DFT results

compound; case; theory; remark; initial-state O 1s core-level shift (CLS) from the mean O binding energy in the defect-free film [eV]; O 1s BE shift (initial state only, same atom, defective minus pristine) [eV]
amorphous InGaZnO4 of low density (4.75 g/cm³); "O atom (bonded to 2 In and 1 Zn; to 2 In, 1 Ga and 1 Zn without the defect; 2.52 Å from the defect) at an O vacancy (charge +2; the missing O was bonded to 2 In and 2 Zn; nearest metals Zn at 1.9 Å, Zn at 2.3 Å, In at 2.3 Å, In at 3.0 Å and Zn at 3.3 Å)"; r2SCAN; "not checked against measurements; a learned potential made the glass; the structure isn't a minimum in HSE06; includes a lasting rearrangement of the glass; without the cell's charged background, about 0.2 eV higher per unit of positive charge; with the core hole its sign may differ"; -0.06; -0.02